Calculations on Li2PtO2 (Immm, no. 71) with GGA-PBEsol yield a net spin moment of 0.0 Bohr magnetons per atom.

With r2SCAN+D4, we obtain for HgAl2S4 (I-4, no. 82) a net spin moment of 0.0 Bohr magnetons per atom.

Calculations on SrSn2GeSe4 (Pm) with r2SCAN+rVV10 yield a net spin moment of 0.0 Bohr magnetons per atom.

With r2SCAN+rVV10, we obtain for K2PbO3 (Cmc2_1, no. 36) a net spin moment of 0.0 Bohr magnetons per atom.

Calculations on SrBrCl (P-62m, no. 189) with r²SCAN yield a net spin moment of 0.0 Bohr magnetons per atom.

With r2SCAN+rVV10, we obtain for WO3 (Cmcm) a net spin moment of 0.0 Bohr magnetons per atom.

Calculations on Ca2PtIn (Fm-3m, no. 225) with r²SCAN yield a net spin moment of 0.0 Bohr magnetons per atom.

Calculations on Y2Ga3Ge3 (Amm2, no. 38) with r2SCAN+rVV10 yield a net spin moment of 0.0 Bohr magnetons per atom.

With r²SCAN, we obtain for Au2MnIn (Fm-3m, no. 225) (remark: the magnetic order is undecided) a net spin moment of 1.1 Bohr magnetons per atom.

Calculations on LaRu4P12 (Im-3, no. 204) with r²SCAN yield a net spin moment of 0.0 Bohr magnetons per atom.

Calculations on IrGaGe (Cm) with r²SCAN yield a net spin moment of 0.0 Bohr magnetons per atom.

Calculations on HfNiIr6 (P4/mmm, no. 123) with r²SCAN (remark: the magnetic order is undecided) yield a net spin moment of 0.0 Bohr magnetons per atom.

Calculations on La3Mg2Ag3Cd (Amm2, no. 38) with r²SCAN yield a net spin moment of 0.0 Bohr magnetons per atom.

Calculations on Rb2SrBeI6 (Pnma, no. 62) with r²SCAN yield a net spin moment of 0.0 Bohr magnetons per atom.

Calculations on Na3CuOTe (I4mm, no. 107) with r²SCAN yield a net spin moment of 0.0 Bohr magnetons per atom.

With GGA-PBE, we obtain for Sc3N2H2 (R-3m, no. 166) a net spin moment of 0.0 Bohr magnetons per atom.

With r²SCAN, we obtain for CaIn2 (Imma, no. 74) a net spin moment of 0.0 Bohr magnetons per atom.

With r2SCAN+rVV10, we obtain for ordered In0.5Al0.5Te (Pmn2_1, no. 31) a net spin moment of 0.0 Bohr magnetons per atom.

With r2SCAN+rVV10, we obtain for PbB2O3F2 (P31m, no. 157) a net spin moment of 0.0 Bohr magnetons per atom.

Calculations on K3CuW2O8 (P-1, no. 2) with r²SCAN yield a net spin moment of 0.0 Bohr magnetons per atom.

Calculations on NaPdH2 (R-3m, no. 166) with r²SCAN yield a net spin moment of 0.0 Bohr magnetons per atom.

Calculations on Ca4Ga2As2S3 (P-3m1) with r²SCAN yield a net spin moment of 0.0 Bohr magnetons per atom.

With GGA-PBE, we obtain for CsCl-type LuPd a net spin moment of 0.0 Bohr magnetons per atom.

Calculations on SiSe (C2/m, no. 12) with r2SCAN+rVV10 yield a net spin moment of 0.0 Bohr magnetons per atom.

With r2SCAN+rVV10, we obtain for SiOF2 (P2_12_12_1, no. 19) a net spin moment of 0.0 Bohr magnetons per atom.

With GGA-PBEsol, we obtain for LiBS2 (I-42d) a net spin moment of 0.0 Bohr magnetons per atom.

Calculations on Li5HgBi (R3m, no. 160) with r²SCAN yield a net spin moment of 0.0 Bohr magnetons per atom.

Calculations on Mo2N (Pnnm, no. 58) with GGA-PBEsol yield a net spin moment of 0.0 Bohr magnetons per atom.

Calculations on NaBiSn2Te4 (P2/m, no. 10) with r2SCAN+rVV10 yield a net spin moment of 0.0 Bohr magnetons per atom.

Calculations on ScIrSn (Pnma) with r2SCAN+rVV10 yield a net spin moment of 0.0 Bohr magnetons per atom.

Calculations on Zr2AsSe (R-3m, no. 166) with r²SCAN yield a net spin moment of 0.0 Bohr magnetons per atom.

With r²SCAN, we obtain for Na3Ra (P6_3/mmc, no. 194) a net spin moment of 0.0 Bohr magnetons per atom.